Simulation summary

tetragonal NaAg4F5 (sodium silver fluoride) (I4/m) | r²SCAN shifted to the HSE06 gap | refractive index in the long-wavelength limit: 1.94 | electronic contribution to the dielectric constant: 3.76 | refractive index n (λ = 589 nm): 2.11 | birefringence Δn at long wavelengths: 0.031 | 589 nm birefringence: 0.041 | direct-transition absorption onset at α = 1 × 10⁴ cm⁻¹: 1.96 eV